Simulation summary

We ran r2SCAN+rVV10 on a Cl atom (bonded to Zr, and to Mg of the surface; one of 4 alike) of intact adsorbed ZrCl4 on bare MgO(100) (coverage 0.71 per nm²) (remark: a bond of the surface opens) and found that its chlorine–zirconium bond length is 2.45 Å, its adsorbate–surface Cl–Mg bond length is 2.73 Å and its z − z(top heavy atom of the adsorbate-free surface) is 2.8 Å.
When a Cl atom (bonded to Zr, and to Si of the surface; one of 3 alike) of intact adsorbed ZrCl4 on bare (0001) face of beta-Si3N4 (adsorbed at an areal density of 0.67/nm²) is calculated with r2SCAN+rVV10 (remark: the surface is metastable, as it has a lower form), the chlorine–zirconium bond length is 2.73 Å, the adsorbate–surface Cl–Si bond length is 2.08 Å and the z − z(top heavy atom of the adsorbate-free surface) is 1.5 Å.